Computed values

| Compound | Symmetry | Functional | Real permittivity ε′ at 633 nm | ε_2 at 633 nm |
|---|---|---|---|---|
| Ag2 Cu1 La3 | Cmmm | DFT (r2SCAN) | -3.8 | 13 |
| Sc3 Se1 Te2 | C2/m | DFT (r2SCAN) | -0.93 | 4.9 |